| formula | case | theory | quadrupolar coupling constant C$_{Q}$ of ¹¹⁵In [MHz] | electric field gradient asymmetry parameter | Voronoi spin population of the atom [electrons] |
|---|---|---|---|---|---|
| cubic In$_{2}$O$_{3}$ | Ir$_{In}$ defect, charge +3, spin 3/2, on the In site with 6 O at a mean 2.18 Å, about S6 symmetry, nucleus: In with 6 O at 2.12 to 2.29 Å, 6.11 Å from the atom with the most spin, mean of 6 alike | HSE | 183 | 0.53 | 0.000 |